Calculated properties

[r²SCAN+rVV10] C11H13BrO (No. 4): distance between the nearest hydrogen and oxygen atoms = 0.98 angstrom, distance between the nearest carbon and hydrogen atoms = 1.08 angstrom, C–C nearest-neighbor distance = 1.33 angstrom, distance between the nearest carbon and bromine atoms = 1.91 angstrom